First-principles data

formula; space group; system; method; remark; surface formation energy [J/m^2]
RhHfF7(11-2); P21/c, #14; -; r²SCAN; -; 0.83
PtTl2(310); I4/mcm, #140; -; r²SCAN+rVV10; -; 0.71
LaBN2(011); P-1, #2; -; r²SCAN; -; 1.16
PaPtAl; F-43m; (331) surface; r²SCAN; -; 1.53
Mg3Nb6O11; P-3m1; (01-12) surface; r²SCAN; -; 1.76
tetragonal thallium indium telluride(110); I4/mcm, #140; -; r²SCAN; -; 0.16
Rh2Ir2Si3As(100); Pc, #7; -; r²SCAN; -; 1.31
Y5Ni10Al2(121); Imm2, #44; no spin; r²SCAN; -; 1.65
Zr8Rh4B19(0001); P-3m1, #164; -; r²SCAN; -; 1.93
Li2HgAl2S5(10-1); C2, #5; -; r²SCAN; -; 0.58
europium(II) metaborate(111); P21/c, #14; -; r²SCAN; -; 0.67
IrOsSbTeS2(102); P21, #4; -; r²SCAN+rVV10; -; 1.54
Li8Ba16Sc8AlSi15(001); P1, #1; -; r²SCAN; -; 0.34
Ag4In4(TeO4)(SO4)7(010); Cm, #8; -; r²SCAN; -; 0.82
ScTi6Ru7(10-10); R-3, #148; -; r²SCAN; -; 2.77
Hf7Mo9Si8(10-1); Pm, #6; -; r²SCAN; -; 2.46
K2HgTe(102); P4/mmm, #123; -; r²SCAN; perhaps lowered by a distortion; 0.21
Hg2CdTeSe2(010); Cmc21, #36; -; r²SCAN+rVV10; -; 0.28
Cu6GaO8(10-1); Immm, #71; -; r²SCAN+U+rVV10; -; 1.65
Cu2TiO3; Fd-3m; (211) surface; r²SCAN; -; 0.74
Mn3Fe8Si5(100); Pm-3m, #221; -; r²SCAN; -; 2.24
YSi3(10-17); R-3m, #166; -; r²SCAN+rVV10; -; 0.89
LiMgZrAl(111); F-43m, #216; -; r²SCAN; -; 1.14
Nb3Mo2Si3C(0001); P63/mcm, #193; -; r²SCAN; -; 2.44
Cu4Te5Se; Pmmn; (201) surface; r²SCAN; -; 0.27
Pb2InTe2I(001); Cmcm, #63; -; r²SCAN+rVV10; -; 0.32
TmV17B36(11-21); P6/mmm, #191; -; r²SCAN; -; 2.61
Mg6PdHf5Br36; P321; (0001) surface; r²SCAN; -; 0.02
1T-TiS2; P-3m1; (0001) surface; r²SCAN+rVV10; -; 0.18
Re2GaAlSi2; P4mm; (001) surface; r²SCAN; may be polar; 2.02
Ca2TiO4(100); Pbca, #61; -; r²SCAN; -; 0.96
Y2BiInS6(011); Ibca, #73; -; r²SCAN; -; 0.54